DFT results

Within DD-r²SCAN + one-dimensional multiphonon theory with HSE06 coupling, the H interstitial paired with Y substituting for Hf in monoclinic hafnium oxide in No. 14 (M_tot = 0 μ_B at q = 0, M_tot = 1 μ_B at q = -1) (remark: one charge is never the lowest (negative U); from an extrapolated curve; such values missed their lab check badly, and real capture can be far faster) is found to have a direct multiphonon capture cross-section at 300 K (electron capture at charge 0) of 2.2e-14 cm². Os substituting for Si in α-quartz silica (charge -1, spin 3/2, about C2 symmetry, nucleus: Os with 4 O at 1.93 to 1.94 Å, part of the defect and with the most spin) was studied in HSE (remark: transition-metal guests' couplings missed their lab check; much of the isotropic part may be the PAW potential's error; the PAW potential made test molecules' isotropic parts too large; the orbital term is left out, and may be large; the isotropic part lacks core polarization; in a test radical the isotropic part was over 25% off the all-electron value), where its principal ¹⁸⁹Os hyperfine value (smallest in size) equals -329 MHz, its principal ¹⁸⁹Os hyperfine value (middle in size) equals -333 MHz and its principal ¹⁸⁹Os hyperfine value (largest in size) equals -367 MHz. a •N≡Si2Ga dangling bond with an added H, near the interface of Si3N4 on polar-face Al0.25Ga0.75N (1.3 Å on the a-Si3N4 side of interface 1, Al0.25Ga0.75N(0001) metal face) was studied in r²SCAN (remark: one site in one model; a lower structure may be missing; not checked against measurements), where its binding energy (positive if bound) relative to a free H atom (Fermi level at mid-gap of Al0.25Ga0.75N) equals 3.72 eV and its binding energy (positive if bound) relative to a free H atom (Fermi level at the CBM of Al0.25Ga0.75N) equals 2.27 eV. Within r²SCAN, an O atom (bonded to 2 Ga and 1 Zn; 2.70 Å from the defect) at an O vacancy holding one H (charge -1; as H on metal; the missing O was bonded to 2 Ga and 1 Zn; nearest metals Ga at 1.5 Å, Ga at 1.5 Å, Zn at 2.1 Å, Zn at 3.5 Å and Zn at 3.6 Å) in amorphous multicomponent oxide with In, Ga and Zn cations in a mole ratio of 1:4:1 (remark: not checked against measurements; a learned potential made the glass; metals trap two of the electrons, and in HSE06 such forms are almost never as stable as charge +1; without the cell's charged background, about 0.2 eV higher per unit of positive charge; with the core hole its sign may differ) is found to have an initial-state O 1s binding-energy shift (relative to its element's mean in the defect-free film) of -0.16 eV and an initial-state O 1s binding-energy shift (relative to the same atom without the defect) of 0.00 eV.